DFT results

compound, case, theory, remark, result
V_As with H added near the fully strained In0.5Ga0.5As/InP(001) interface, 0.8 Å into the In0.5Ga0.5As from interface 1, HSE, one site in one model, "net spin moment, q = 0 0.00 μ_B; shortest bond length of the H atom, to Ga, charge state 0 1.574 angstrom; atomic charge of H in the intrinsic atomic orbital basis, charge state 0 -0.13 e"
Sn-on-In substitutional defect near the amorphous Al2O3/amorphous In3GaZn2O8 heterointerface, "6.6 Å into the amorphous In3GaZn2O8 from interface 1, at a site bonded to 6 O", HSE, one site in one model, "net spin moment, q = +1 0.00 μ_B; shortest bond length of the Sn atom, to O, charge state +1 2.033 angstrom; atomic charge of Sn in the intrinsic atomic orbital basis, charge state +1 1.71 e"